First-principles data

With r²SCAN, we obtain for the (100) surface plane of GaSn2Br5 (gallium tin bromide) [Cmcm, orthorhombic] a γ_surf of 0.07 J/m^2.
With r²SCAN, we obtain for the (201) surface plane of Ni-Ir-Zn-Ga compound Ni6IrZn3Ga2 [P1, triclinic] (spin polarization neglected) a γ_surf of 1.69 J/m^2.
With r²SCAN, we obtain for the (01-12) surface plane of ordered Hf2IrPdSnSb0.5As0.5 [R3m, rhombohedral] (remark: may be polar) a γ_surf of 1.94 J/m^2.
With r²SCAN, we obtain for the (110) surface plane of AgInZrSe2S2 [Imma, orthorhombic] a γ_surf of 0.44 J/m^2.
Calculations on the (100) surface plane of Pb2Y2O7 (lead yttrium oxide) [Fd-3m, cubic] with r²SCAN yield a γ_surf of 1.39 J/m^2.
Calculations on the (0001) surface plane of Y4InN3 (yttrium indium nitride) [P63/mmc, hexagonal] with r²SCAN yield a γ_surf of 1.53 J/m^2.
Calculations on the (111) surface plane of CaCoAlO4 (calcium cobalt aluminum oxide) [Pnma, orthorhombic] (spin polarization neglected) with r²SCAN yield a γ_surf of 1.84 J/m^2.
Calculations on the (2-1-13) surface plane of YbGeF6 [R-3, rhombohedral] with r²SCAN (remark: perhaps lowered by a distortion) yield a γ_surf of 0.21 J/m^2.
Calculations on the (001) surface plane of Ba-Cu-Ag compound Ba4Cu5Ag [Amm2, orthorhombic] with GGA-PBEsol yield a γ_surf of 0.27 J/m^2.
Calculations on the (001) surface of ZnIn2SnN4 [I-4] with r2SCAN+rVV10 yield a γ_surf of 2.30 J/m^2.
Calculations on the (021) surface plane of LiMoO2 (lithium molybdenum oxide) [P-1, triclinic] with r²SCAN yield a γ_surf of 1.61 J/m^2.
Calculations on the (10-17) surface plane of BaYS2 (barium yttrium sulfide) [R-3m, rhombohedral] with r²SCAN yield a γ_surf of 0.71 J/m^2.